Computed values

formula & symmetry & system & functional & remark & result \\
\hline
Zr3TiS8 & - & P substituting for S (next to 1 Ti and 2 Zr) in a sheet, 1 in 24 & r2SCAN meta-GGA & doubtful & substitution energy 2.87 eV \\
Bi4S3OTe2 & C222 & - & rMS-RPBEl & - & calculated band gap 0.00 eV \\
YInV$_2$O$_8$ & #119 & - & DFT (PBEsol) & - & electron effective mass 1.69 m_e \\
InSnTe & R-3m & sheet, 2 layers & r2SCAN+D3(BJ) & - & ionization potential 4.90 eV \\